1. 6R-tantalum disulfide, Vac_{S}^0 (site 2 of 4), Ta-rich case, periodic cell with 24 atoms: rVV10 formation energy 1.24 eV
2. SiGe (Iba2), neutral Ge interstitial, 32-atom cell, Si-rich: DFT (LDA) (remark: doubtful: it includes the strain energy of another functional's geometry) formation energy 2.23 eV
3. wurtzite zinc oxide, Vac_{Zn}^0, Zn-rich case, periodic cell with 36 atoms: PET-OMat-S (machine-learned potential) formation energy 5.27 eV
4. bismuth ruthenium oxide BiRuO3 (R3c), Vac_{O}^0, 30-atom cell, chemical potentials of the pure elements: DFT-PBEsol formation energy 3.13 eV
5. zirconium(IV) nitride (I-43d), Vac_{Zr}^0, Zr-rich case, periodic cell with 28 atoms: DFT-r2SCAN formation energy 12.00 eV
6. MgZnSiO4 (Imma), neutral Zn vacancy, 28-atom cell, from the pure elements: r²SCAN+D4 formation energy 5.47 eV
7. hafnium digermanide (Cmcm), Vac_{Hf}^0, Hf-rich case, periodic cell with 30 atoms: DFT-PBEsol formation energy 2.44 eV
8. 2H-copper gallium oxide (P63/mmc), Li_{i}^0, 32-atom cell, chemical potentials of the pure elements: PBEsol+D3(BJ) (remark: doubtful: it includes the strain energy of another functional's geometry) formation energy 0.38 eV
9. titanium monosilicide (Cmmm), Vac_{Ti}^0, Ti-rich case, periodic cell with 32 atoms: DFT-r2SCAN formation energy 1.63 eV
10. Si4Sn3Ge (P-43m), neutral Si vacancy, 32-atom cell, from the pure elements: DFT-PBEsol formation energy 1.71 eV
11. molybdenite (molybdenum disulfide) (P63/mmc), Vac_{Mo}^0, Mo-rich case, periodic cell with 24 atoms: MACE-MPA-0+D3(BJ) (machine-learned potential) formation energy 5.69 eV
12. S3 Ta1 Te1 W1 (P3m1), Vac_{W}^0, 24-atom cell, chemical potentials of the pure elements: r²SCAN+rVV10 (remark: doubtful: it includes the strain energy of another functional's geometry) formation energy 3.20 eV
13. zirconium titanium nitride ZrTiN2 (R-3m), O_{i}^0, 28-atom cell, chemical potentials of the pure elements: DFT-PBE formation energy 0.60 eV
14. C3 Ge2 Si7 (Cm), Ge_{C}^0 (site 1 of 3), 36-atom cell, chemical potentials of the pure elements: DFT-PBE formation energy -0.88 eV
15. defect chalcopyrite CdAl2S4 (I-4), neutral S vacancy, 35-atom cell, from the pure elements: MACE-MPA-0 (machine-learned potential) formation energy 3.31 eV
16. moncheite (platinum ditelluride), Vac_{Pt}^0, Te-rich case, periodic cell with 27 atoms: DFT-PBEsol (remark: doubtful) formation energy 0.67 eV
17. Bi1 Ge1 Sb3 Te7 (P3m1), Vac_{Sb}^0 (site 1 of 3), 36-atom cell, chemical potentials of the pure elements: rev-vdW-DF2 (remark: doubtful) formation energy 1.68 eV
18. hafnium zinc germanide HfZn2Ge (P4/mmm), Vac_{Ge}^0, 32-atom cell, chemical potentials of the pure elements: MACE-MPA-0 (machine-learned potential) formation energy 1.62 eV
19. sinoite (disilicon dinitride oxide), Vac_{O}^0, 40-atom cell, chemical potentials of the pure elements: PBE+D3(BJ) (remark: doubtful: it includes the strain energy of another functional's geometry) formation energy 5.42 eV
20. indium gallium aluminum nitride InGa3Al2N6 (P3m1), Li_{i}^0, 36-atom cell, chemical potentials of the pure elements: PET-MAD-S 1.6 (machine-learned potential) formation energy 0.29 eV
21. rhombohedral antimony selenide (R-3m), Cu_{i}^0, Sb-rich case, periodic cell with 35 atoms: RPBE (remark: doubtful: it includes the strain energy of another functional's geometry) formation energy 1.21 eV
22. rock-salt rubidium hydride, Vac_{Rb}^0, H-rich case, periodic cell with 32 atoms: DFT-PBE (remark: doubtful: it includes the strain energy of another functional's geometry) formation energy 2.40 eV
23. gallium aluminum nitride GaAlN2 (P3m1), Vac_{N}^0 (next to 1 Al and 3 Ga), 32-atom cell, chemical potentials of the pure elements: DFT-PBE formation energy 3.65 eV
24. zirconium hafnium oxide ZrHfO4 (P-4m2), Vac_{Zr}^0, referenced to the elemental phases, 24 atoms per supercell, biaxial ε∥ = +1% in (001): SevenNet-0 (machine-learned potential) formation energy 15.32 eV
25. hafnium zirconium nitride HfZr3N4 (R-3m), Zr_{Hf}^0, 32-atom cell, chemical potentials of the pure elements: PET-OMat-S (machine-learned potential) formation energy 0.02 eV
26. AlB3P4 (P-43m), neutral B vacancy, 32-atom cell, from the pure elements: DFT-PBEsol formation energy 1.98 eV
27. Ta3Nb4VN8 (Cm), neutral Nb vacancy (site 3 of 4), 32-atom cell, from the pure elements: SevenNet-0 (machine-learned potential) formation energy 1.77 eV
28. indium gallium antimonide InGaSb2 (Cm), Sb_{In}^0, 36-atom cell, chemical potentials of the pure elements: DFT-PBE (remark: doubtful: it includes the strain energy of another functional's geometry) formation energy 0.45 eV
29. potassium lutetium sulfide (R-3m), S_{i}^0, 28-atom cell, chemical potentials of the pure elements: DFT-PBE formation energy 1.61 eV
30. tin molybdenum sulfide SnMo3S8 (P-6m2), Vac_{S}^0 (site 3 of 4), 36-atom cell, chemical potentials of the pure elements: optB88-vdW (remark: doubtful: it includes the strain energy of another functional's geometry) formation energy 3.44 eV
31. scandium aluminum nitride Sc3AlN4 (R-3m), Vac_{Al}^0, 32-atom cell, chemical potentials of the pure elements: DFT (LDA) (remark: doubtful: it includes the strain energy of another functional's geometry) formation energy 8.44 eV
32. magnesium iron boride Mg3FeB8 (Cmmm), Vac_{Mg}^0 (site 2 of 2), 24-atom cell, chemical potentials of the pure elements: MS2 (remark: doubtful: it includes the strain energy of another functional's geometry) formation energy 2.27 eV